DFT results

| formula | symmetry | theory | result |
|---|---|---|---|
| tetragonal CaZn6Al | P4/mmm | DFT (r2SCAN) | 3d-projected electron count per Zn site in the occupied bands 10; zinc 3d band centre (filled states only, Fermi level at zero) -7.50 eV; 3p-projected electron count per Al site in the occupied bands 3.6; aluminum 3p band centre (filled states only, Fermi level at zero) -3.17 eV |
| orthorhombic TiVW14 | Cmmm | DFT (r2SCAN) | 3d-projected electron count per Ti site in the occupied bands 2.9; titanium 3d band centre (filled states only, Fermi level at zero) -1.79 eV; 3d-projected electron count per V site in the occupied bands 3.9; vanadium 3d band centre (filled states only, Fermi level at zero) -1.78 eV; 5d-projected electron count per W site in the occupied bands 4.9; tungsten 5d band centre (filled states only, Fermi level at zero) -2.91 eV |
| monoclinic YSnF7 | P2_1 | DFT (r2SCAN) | 2p-projected electron count per F site in the occupied bands 5.6; occupied F 2p band center relative to the valence band maximum -1.65 eV |
| CaSiF6·2H2O | P21/c | DFT (r2SCAN) | 1s-projected electron count per H site in the occupied bands 0.3; occupied H 1s band center relative to the valence band maximum -5.58 eV; 3p-projected electron count per Si site in the occupied bands 0.6; occupied Si 3p band center relative to the valence band maximum -4.55 eV; 2p-projected electron count per O site in the occupied bands 5.0; occupied O 2p band center relative to the valence band maximum -2.48 eV |